First-principles data

PET-OMAD-S (machine-learned potential) gives Mg2NCl in R-3m (+4.5% shear strain between [11-20] and [1-100]) a strain energy Es of 7.377 meV atom⁻¹ and a shear stress of 3.811 GPa.

PBE predicts that wurtzite BP in P63mc ([11-20] axis strained uniaxially by -1.5%) has a strain energy Es of 3.408 meV atom⁻¹ and an axial stress under uniaxial loading (tensile positive) of -6.154 GPa.

MACE-MPA-0 (machine-learned potential) predicts that In4Ga3AlN8 in P-4 (+2% isotropic strain within the (001) plane) has a strain energy Es of 4.805 meV atom⁻¹ and a mean biaxial stress (tension positive) of 2.803 GPa.

MACE-MPA-0 (machine-learned potential) gives FePtNi6 in P4/mmm (+2% uniaxial strain along [110]) a strain energy Es of 3.491 meV atom⁻¹ and an axial stress under uniaxial loading (tensile positive) of 4.595 GPa.

rigid-ion Morse (force field) predicts that Mg2TiGeO6 in R3 (+1% isotropic strain within the (0001) plane) has a strain energy Es of 2.703 meV atom⁻¹ and a mean biaxial stress (tension positive) of 4.191 GPa.

PET-OMat-S (machine-learned potential) predicts that ReSb4 in P-1 (+0.5% isotropic strain within the (100) plane) has a strain energy Es of 0.559 meV atom⁻¹ and a mean biaxial stress (tension positive) of 0.682 GPa.

r2SCAN gives Mg2ZnO3 in P-3m1 (-1.2% biaxial strain in the (0001) plane) a strain energy Es of 3.383 meV atom⁻¹ and a mean biaxial stress (tension positive) of -4.912 GPa.

vdW-DF2 predicts that Ba2BiTaO6 in Pmm2 (+4.5% isotropic strain within the (100) plane) has a strain energy Es of 27.86 meV atom⁻¹ and a mean biaxial stress (tension positive) of 4.829 GPa.

r2SCAN gives Cd3STe2 in I-4m2 (+1% isotropic strain within the (100) plane) a strain energy Es of 1.185 meV atom⁻¹ and a mean biaxial stress (tension positive) of 0.720 GPa.

GFN1-xTB (tight binding) gives Ga4AlP4As in Imm2 (+1.6% isotropic strain within the (001) plane) a strain energy Es of 3.427 meV atom⁻¹ and a mean biaxial stress (tension positive) of 1.507 GPa.

BKS (force field) predicts that α-quartz SiO2 in P3221 (-2% biaxial strain in the (0001) plane) has a strain energy Es of 3.069 meV atom⁻¹ and a mean biaxial stress (tension positive) of -1.997 GPa.

PET-OMAD-S (machine-learned potential) predicts that ordered Sc0.5In0.5N in Cm ([100] axis strained uniaxially by -2.4%) has a strain energy Es of 5.229 meV atom⁻¹ and an axial stress under uniaxial loading (tensile positive) of -6.056 GPa.